Within PET-OMat-S+D3(BJ) (machine-learned potential), Ga5NPAs3 [Cm] (remark: without LO-TO splitting) is found to have a highest zone-center phonon of 550 cm⁻¹.
C2H7N3S2 [P-1] (at 2 GPa) was studied in r2SCAN+rVV10 (remark: doubtful), where its hole mass (harmonic mean over directions) equals 3.655 m_e.